First-principles data

formula	space group	method	computed band gap E_g [eV]	measured
ScIBr	#11	HSE06 hybrid DFT	0.7	-
C8H4Cu2IN5	#15	HSE06 hybrid DFT	2.6	-
As2Se2S	#12	GW (G0W0@r2SCAN)	1.2	As2Se2S (amorphous): optical gap 1.62 eV (298 K, glass; edge at 15% transmission, 0.178 cm thick (absorption about 8 cm-1), optical transmission)
TlAuPaTe4	#11	HSE06 hybrid DFT	0.0	-
Cu3V4O12	#8	HSE06 hybrid DFT	0.6	-
MnPd2Zn	#139	r2SCAN meta-GGA	0.0	-
Sn2GeSi	I-42d	HSE06 hybrid DFT	0.6	-
Sr3Al2WO9	#164	HSE06 hybrid DFT	3.5	-
BaCdBiF	P4/nmm	HSE06 hybrid DFT	0.8	-
Ba3Te2S	#164	HSE06 hybrid DFT	2.3	-
CoCO3	#62	r2SCAN+U	3.5	-
Mg2MnRhAs2	Ibam	HSE06 hybrid DFT	0.0	-
Cs2RbInAs2	Ibam	HSE06 hybrid DFT	1.2	-
CsHgPaBr6	#163	r2SCAN+rVV10	1.1	-
CoAsP	P21	HSE06 hybrid DFT	0.5	-
K2HBr	#62	r2SCAN+rVV10	4.0	-